SnSi$_{3}$CGe$_{3}$ (space group Cm), biaxial ε$_{∥}$ = -0.75%, (010) plane by PET-OMAD-S (machine-learned potential) -> energy relative to the unstrained cell 0.958 meV/atom, mean in-plane stress, positive in tension -1.103 GPa
Sn$_{3}$Ge$_{4}$Te$_{7}$ (space group C2/m), biaxial ε$_{∥}$ = -1.5%, (010) plane by GGA-PBE -> energy relative to the unstrained cell 4.365 meV/atom, mean in-plane stress, positive in tension -1.571 GPa
Pb4SnSe5 (space group I4/mmm), +1.6% biaxial strain in the (001) plane by r²SCAN -> energy relative to the unstrained cell 5.956 meV/atom, mean in-plane stress, positive in tension 2.006 GPa
AgO$_{4}$I (space group I$\bar{4}$2m), biaxial ε$_{∥}$ = +1%, (001) plane by MACE-MPA-0+D3(BJ) (machine-learned potential) -> energy relative to the unstrained cell 0.396 meV/atom, mean in-plane stress, positive in tension 0.408 GPa
Mo$_{4}$Ag (space group Fmmm), +3% axial strain along [010] at fixed cross-section by PET-MAD-S 1.6 (machine-learned potential) -> energy relative to the unstrained cell 11.87 meV/atom, uniaxial stress, positive in tension 7.708 GPa
Nb$_{3}$As (space group Pm$\bar{3}$n), shear strain of +3.38% between the [001] and [110] directions by PET-OMat-S (machine-learned potential) -> energy relative to the unstrained cell 3.152 meV/atom, shear stress 1.754 GPa
TiNbAlC (space group P$\bar{6}$m2), biaxial ε$_{∥}$ = +1.6%, (0001) plane by PET-OMAD-S (machine-learned potential) -> energy relative to the unstrained cell 6.499 meV/atom, mean in-plane stress, positive in tension 4.520 GPa
ordered Ta$_{0.375}$Nb$_{0.625}$N (space group P3m1), biaxial ε$_{∥}$ = +1.5%, (0001) plane by PET-OMat-S (machine-learned potential) -> energy relative to the unstrained cell 10.88 meV/atom, mean in-plane stress, positive in tension 10.19 GPa
GeSc$_{2}$SeTe$_{3}$ (space group Imm2), ε$_{biax}$ = -2.25% in the (100) plane, all other strains zero by PET-OMat-S (machine-learned potential) -> energy relative to the unstrained cell 9.458 meV/atom, mean in-plane stress, positive in tension -2.632 GPa
MoCoAl10 (space group R-3), -0.5% uniaxial strain along [1-100] by EAM (force field) (remark: doubtful: it relaxed to a cell whose proportions differ from the given one's by over 8%) -> energy relative to the unstrained cell 0.127 meV/atom, uniaxial stress, positive in tension -0.512 GPa
Sn2GeSi (space group P-4m2), +0.5% uniaxial strain along [110] by r²SCAN -> energy relative to the unstrained cell 0.140 meV/atom, uniaxial stress, positive in tension 0.377 GPa
L11 PtPd, biaxial ε$_{∥}$ = -1%, (0001) plane by PET-OMat-S (machine-learned potential) -> energy relative to the unstrained cell 3.159 meV/atom, mean in-plane stress, positive in tension -3.378 GPa
ZnSnPAs (space group Pmm2), uniaxially strained by +0.5% along [010] by revPBE+D3(BJ) -> energy relative to the unstrained cell 0.175 meV/atom, uniaxial stress, positive in tension 0.489 GPa
PdNiSi2 (space group Pmc21), +2% uniaxial strain along [001], other dimensions held by GGA-PBEsol (remark: doubtful) -> energy relative to the unstrained cell 4.723 meV/atom
ZrPt$_{3}$Se$_{8}$ (space group P2/m), ε$_{biax}$ = +1.6% in the (001) plane, all other strains zero by vdW-DF (remark: doubtful: it relaxed to a cell whose proportions differ from the given one's by over 8%) -> energy relative to the unstrained cell 5.275 meV/atom, mean in-plane stress, positive in tension 1.924 GPa
stannite-type Cu$_{2}$ZnSnSe$_{4}$, ε$_{biax}$ = +1.6% in the (001) plane, all other strains zero by GGA-PBEsol -> energy relative to the unstrained cell 4.608 meV/atom, mean in-plane stress, positive in tension 2.099 GPa
Hf2Zr3O10 (space group I4/mmm), +0.75% biaxial strain in the (001) plane by SevenNet-l3i5 (machine-learned potential) -> energy relative to the unstrained cell 2.201 meV/atom, mean in-plane stress, positive in tension 4.222 GPa
Ga$_{2}$AlP$_{3}$ (space group P3m1), uniaxially strained by +1.2% along [1$\bar{1}$00] by GFN1-xTB (tight binding) -> energy relative to the unstrained cell 0.986 meV/atom, uniaxial stress, positive in tension 1.208 GPa
Ruddlesden-Popper Sr2TiO4 (space group I4/mmm), +2% biaxial strain in the (110) plane by PW91 -> energy relative to the unstrained cell 8.551 meV/atom, mean in-plane stress, positive in tension 4.712 GPa
ordered Zr$_{0.5}$Hf$_{0.5}$O$_{2}$ (space group P$\bar{4}$m2), biaxial ε$_{∥}$ = +1%, (001) plane by GGA-PBE -> energy relative to the unstrained cell 3.554 meV/atom, mean in-plane stress, positive in tension 5.303 GPa
ordered W$_{0.5}$Mo$_{1.5}$N (space group Cm), biaxial ε$_{∥}$ = -1.5%, (001) plane by PET-OMAD-S (machine-learned potential) -> energy relative to the unstrained cell 9.968 meV/atom, mean in-plane stress, positive in tension -8.957 GPa
Pt$_{4}$PbBi$_{2}$Sb (space group Pmm2), biaxial ε$_{∥}$ = +1.5%, (001) plane by SevenNet-l3i5 (machine-learned potential) -> energy relative to the unstrained cell 3.731 meV/atom, mean in-plane stress, positive in tension 1.695 GPa
In2GaN3 (space group Cm), -1.5% biaxial strain in the (010) plane, other dimensions held by GFN1-xTB (tight binding) -> energy relative to the unstrained cell 4.483 meV/atom, mean in-plane stress, positive in tension -3.164 GPa
ScGe$_{2}$NbO$_{6}$ (space group Amm2), ε$_{biax}$ = -3% in the (001) plane, all other strains zero by GGA-PBE -> energy relative to the unstrained cell 20.93 meV/atom, mean in-plane stress, positive in tension -8.165 GPa
Nb$_{4}$AlN$_{5}$ (space group C2/m), biaxial ε$_{∥}$ = -3%, (100) plane by GGA-PBE (remark: doubtful) -> energy relative to the unstrained cell 23.23 meV/atom
Sn$_{2}$GePb (space group P3m1), uniaxially strained by -2% along [0001] by GGA-PBEsol (remark: doubtful) -> energy relative to the unstrained cell 3.193 meV/atom
ZrRuN2 (space group R-3m), +3% uniaxial strain along [11-20], other dimensions held by SevenNet-0+D3(BJ) (machine-learned potential) -> energy relative to the unstrained cell 8.400 meV/atom, uniaxial stress, positive in tension 8.463 GPa
ordered GaP$_{0.5}$As$_{0.5}$ (space group P3m1), ε$_{biax}$ = +4.5% in the (0001) plane, all other strains zero by GFN1-xTB (tight binding) -> energy relative to the unstrained cell 39.46 meV/atom, mean in-plane stress, positive in tension 5.445 GPa
pyrite-type MgTe$_{2}$ (space group Pa$\bar{3}$), ε$_{biax}$ = +1.5% in the (111) plane, all other strains zero by GGA-PBE -> energy relative to the unstrained cell 3.672 meV/atom, mean in-plane stress, positive in tension 1.280 GPa
MgZnNF (space group P$\bar{6}$m2), biaxial ε$_{∥}$ = -2%, (0001) plane by SevenNet-0 (machine-learned potential) -> energy relative to the unstrained cell 7.849 meV/atom, mean in-plane stress, positive in tension -5.255 GPa
YSeH (space group P-6m2), +1.2% uniaxial strain along [11-20] by r²SCAN+rVV10 -> energy relative to the unstrained cell 1.159 meV/atom, uniaxial stress, positive in tension 1.921 GPa
ScInAl$_{2}$N$_{4}$ (space group Pm), uniaxially strained by +3.6% along [010] by GGA-PBE -> energy relative to the unstrained cell 10.06 meV/atom, uniaxial stress, positive in tension 6.923 GPa